Computed values

## ZrVRe (space group Imma)
PBEsol results
density: 11.01 g/cm³
mean distance to the nearest neighbour: 2.742 Å
lattice constant a: 5.198 Å
lattice constant b: 5.202 Å
lattice constant c: 7.329 Å
mean distance from Zr to its 16 nearest neighbours: 3.079 Å

## monoclinic HfN₄Ti₂Zr (space group P2/m), superlattice with 2/2 periodicity
r²SCAN results
density: 8.122 g/cm³
mean distance to the nearest neighbour: 2.155 Å
lattice constant a: 5.424 Å
lattice constant b: 3.117 Å
lattice constant c: 10.35 Å
β of the conventional cell: 99.92 °

## Ta3Nb3Sb2 (space group R32), 1 + 1 superlattice
PBE results
density: 11.92 g/cm³
mean distance to the nearest neighbour: 2.724 Å
lattice constant a: 7.486 Å
lattice constant c: 9.170 Å
mean distance from Nb to its 14 nearest neighbours: 3.077 Å
mean distance from Ta to its 14 nearest neighbours: 3.075 Å

## tetragonal BiClO (space group P4/nmm)
LDA results
density: 8.122 g/cm³
mean distance to the nearest neighbour: 2.540 Å
lattice constant a: 3.856 Å
lattice constant c: 7.160 Å
mean distance from Bi to its 4 nearest neighbours: 2.301 Å
experiment: density = 7.72 g/cm³ (288 K), a = 3.891, c = 7.369 Å (PbFCl type, 299 K)

## orthorhombic AgCsO (space group Cmcm)
r²SCAN results
density: 4.728 g/cm³
mean distance to the nearest neighbour: 2.362 Å
lattice constant a: 5.775 Å
lattice constant b: 11.25 Å
lattice constant c: 5.553 Å
mean distance from Ag to its 2 nearest neighbours: 2.052 Å
experiment: AgCsO (KAgO type, I-4): density = 5.1 g/cm³ (directly measured density)

## trigonal NbSc (space group P-3m1), superlattice with 2/2 periodicity
PBE results
density: 5.509 g/cm³
mean distance to the nearest neighbour: 3.029 Å
lattice constant a: 3.071 Å
lattice constant c: 10.18 Å
mean distance from Sc to its 12 nearest neighbours: 3.123 Å
mean distance from Nb to its 12 nearest neighbours: 3.050 Å

## monoclinic CoGePdSi (space group Pm)
PBEsol results
density: 8.121 g/cm³
mean distance to the nearest neighbour: 2.345 Å
lattice constant a: 5.455 Å
lattice constant b: 3.293 Å
lattice constant c: 6.057 Å
β of the conventional cell: 90.19 °

## monoclinic S₃SnTeZr (space group P2), superlattice with 2/2 periodicity
r²SCAN results
density: 3.635 g/cm³
mean distance to the nearest neighbour: 2.472 Å
lattice constant a: 6.208 Å
lattice constant b: 6.035 Å
lattice constant c: 10.60 Å
β of the conventional cell: 93.31 °

## trigonal GeSe₂ (space group P-3m1)
PBE+D3(BJ) results
density: 5.767 g/cm³
mean distance to the nearest neighbour: 2.571 Å
lattice constant a: 3.600 Å
lattice constant c: 5.914 Å
mean distance from Ge to its 6 nearest neighbours: 2.571 Å
experiment: GeSe2 (layered, α-GeS2 type, P21/c): density = 4.39 g/cm³

## CuNiInSb (space group P21), 2 + 2 superlattice
PBE results
density: 8.286 g/cm³
mean distance to the nearest neighbour: 2.589 Å
lattice constant a: 6.720 Å
lattice constant b: 5.164 Å
lattice constant c: 8.330 Å
β of the conventional cell: 95.65 °

## IrPt (space group R-3m), 2 + 2 superlattice
PBEsol results
density: 22.09 g/cm³
mean distance to the nearest neighbour: 2.696 Å
lattice constant a: 2.741 Å
lattice constant c: 26.84 Å
mean distance from Pt to its 12 nearest neighbours: 2.760 Å
mean distance from Ir to its 12 nearest neighbours: 2.721 Å

## CuPt-ordered InAlP2 (space group R3m)
PBE results
density: 3.599 g/cm³
mean distance to the nearest neighbour: 2.427 Å
lattice constant a: 4.048 Å
lattice constant c: 19.87 Å
mean distance from Al to its 4 nearest neighbours: 2.426 Å

## CoCuAlAs (space group Pmn21)
PBE results
density: 6.673 g/cm³
mean distance to the nearest neighbour: 2.360 Å
lattice constant a: 3.184 Å
lattice constant b: 5.943 Å
lattice constant c: 5.903 Å
mean distance from Al to its 8 nearest neighbours: 2.626 Å

## monoclinic AsGePPb (space group Cm)
PBEsol results
density: 7.371 g/cm³
mean distance to the nearest neighbour: 2.573 Å
lattice constant a: 6.999 Å
lattice constant b: 3.770 Å
lattice constant c: 7.190 Å
β of the conventional cell: 113.7 °

## monoclinic Mg₂S₂SeTeZn₂ (space group Pm), superlattice with 1/1 periodicity
PBE results
density: 3.761 g/cm³
mean distance to the nearest neighbour: 2.469 Å
lattice constant a: 6.785 Å
lattice constant b: 4.095 Å
lattice constant c: 7.152 Å
β of the conventional cell: 90.29 °

## orthorhombic CNbSSb (space group Imm2)
PBEsol results
density: 6.459 g/cm³
mean distance to the nearest neighbour: 2.346 Å
lattice constant a: 3.070 Å
lattice constant b: 3.089 Å
lattice constant c: 14.03 Å
mean distance from Sb to its 6 nearest neighbours: 2.811 Å

## tetragonal GeMoSi (space group I4mm)
LDA results
density: 7.851 g/cm³
mean distance to the nearest neighbour: 2.604 Å
lattice constant a: 3.231 Å
lattice constant c: 7.970 Å
mean distance from Mo to its 10 nearest neighbours: 2.640 Å

## tetragonal N₂TiZr (space group P4/mmm), superlattice with 3/3 periodicity
PBE results
density: 6.316 g/cm³
mean distance to the nearest neighbour: 2.145 Å
lattice constant a: 3.148 Å
lattice constant c: 13.30 Å
mean distance from Zr to its 6 nearest neighbours: 2.252 Å
mean distance from Ti to its 6 nearest neighbours: 2.193 Å

## CoNiSi2Ge2 (space group P4mm), 1 + 1 superlattice
PBE results
density: 6.205 g/cm³
mean distance to the nearest neighbour: 2.375 Å
lattice constant a: 3.924 Å
lattice constant c: 5.545 Å
mean distance from Si to its 4 nearest neighbours: 2.340 Å
mean distance from Ge to its 4 nearest neighbours: 2.468 Å

## tetragonal AlAsHf₂Te₂ (space group P-4m2)
PBE results
density: 8.460 g/cm³
mean distance to the nearest neighbour: 2.821 Å
lattice constant a: 3.740 Å
lattice constant c: 10.02 Å
mean distance from Hf to its 8 nearest neighbours: 2.909 Å

## rhombohedral AlSeTeTl (space group R3m)
PBE+D3(BJ) results
density: 6.148 g/cm³
mean distance to the nearest neighbour: 2.642 Å
lattice constant a: 4.054 Å
lattice constant c: 24.93 Å
mean distance from Al to its 4 nearest neighbours: 2.559 Å

## Ti4Ta2AlCrC4 (space group P-6m2), 1 + 1 superlattice
PBEsol results
density: 7.529 g/cm³
mean distance to the nearest neighbour: 2.228 Å
lattice constant a: 3.067 Å
lattice constant c: 18.43 Å
mean distance from Al to its 12 nearest neighbours: 2.955 Å
mean distance from Cr to its 12 nearest neighbours: 2.907 Å

## orthorhombic AuPt (space group Cmmm), superlattice with 3/3 periodicity
PBEsol results
density: 20.19 g/cm³
mean distance to the nearest neighbour: 2.745 Å
lattice constant a: 2.776 Å
lattice constant b: 4.803 Å
lattice constant c: 14.51 Å
mean distance from Au to its 10 nearest neighbours: 2.799 Å

## monoclinic SSeSn₄Te₂ (space group Pm)
r2SCAN+rVV10 results
density: 5.967 g/cm³
mean distance to the nearest neighbour: 2.802 Å
lattice constant a: 4.725 Å
lattice constant b: 4.226 Å
lattice constant c: 11.72 Å
β of the conventional cell: 90.36 °

## orthorhombic CoFeNi₂Pd₂Pt₂ (space group Pmmm), superlattice with 1/1 periodicity
PBE results
density: 12.80 g/cm³
mean distance to the nearest neighbour: 2.646 Å
lattice constant a: 3.648 Å
lattice constant b: 3.834 Å
lattice constant c: 7.745 Å
mean distance from Fe to its 12 nearest neighbours: 2.680 Å

## trigonal Br₃I₃MgSn₂ (space group P-31m), superlattice with 2/2 periodicity
LDA results
density: 4.958 g/cm³
mean distance to the nearest neighbour: 2.819 Å
lattice constant a: 7.271 Å
lattice constant c: 12.91 Å
mean distance from Br to its 3 nearest neighbours: 2.857 Å
mean distance from I to its 3 nearest neighbours: 3.029 Å

## rhombohedral BrClPd (space group R-3m), superlattice with 2/2 periodicity
rev-vdW-DF2 results
density: 5.476 g/cm³
mean distance to the nearest neighbour: 2.587 Å
lattice constant a: 3.752 Å
lattice constant c: 33.09 Å
mean distance from Br to its 3 nearest neighbours: 2.638 Å
mean distance from Cl to its 3 nearest neighbours: 2.536 Å

## Ni2GeAl (space group P4/mmm)
PBE results
density: 7.262 g/cm³
mean distance to the nearest neighbour: 2.528 Å
lattice constant a: 4.046 Å
lattice constant c: 3.031 Å
mean distance from Ge to its 8 nearest neighbours: 2.528 Å

## trigonal CdMgS₂Se₂Zn₂ (space group P3m1), superlattice with 2/2 periodicity
PBEsol results
density: 4.411 g/cm³
mean distance to the nearest neighbour: 2.414 Å
lattice constant a: 4.012 Å
lattice constant c: 13.22 Å
mean distance from S to its 4 nearest neighbours: 2.437 Å
mean distance from Se to its 4 nearest neighbours: 2.495 Å

## trigonal CoOSeZn (space group P3m1)
PBEsol results
density: 5.798 g/cm³
mean distance to the nearest neighbour: 2.064 Å
lattice constant a: 3.485 Å
lattice constant c: 5.970 Å
mean distance from Se to its 4 nearest neighbours: 2.369 Å

## hexagonal MoSe₄Ta (space group P-6m2)
PBE+D3(BJ) results
density: 8.006 g/cm³
mean distance to the nearest neighbour: 2.560 Å
lattice constant a: 3.352 Å
lattice constant c: 12.64 Å
mean distance from Se to its 3 nearest neighbours: 2.560 Å

## monoclinic CoCu₂NiTi₄ (space group P2₁/m), superlattice with 2/2 periodicity
PBE results
density: 6.461 g/cm³
mean distance to the nearest neighbour: 2.544 Å
lattice constant a: 6.150 Å
lattice constant b: 3.081 Å
lattice constant c: 11.83 Å
β of the conventional cell: 90.29 °